Q: What does PBE give for an ultrathin sheet of VS2 (remark: without LO-TO splitting)?
A: The top optical phonon is 424 cm-1.

Task: estimate the PBEsol result for AlNbO4 (Pbcn) (-2.4% equibiaxial strain in (001)) (remark: without LO-TO splitting).
Answer: top optical phonon 870 cm-1

Task: estimate the LDA result for NaAuSe (P4/nmm) (remark: without LO-TO splitting).
Answer: top optical phonon 220 cm-1

Task: estimate the PBEsol result for SnSi3Ge4 (I-42m) (+3.6% shear, axes [001] and [110]) (remark: without LO-TO splitting).
Answer: top optical phonon 403 cm-1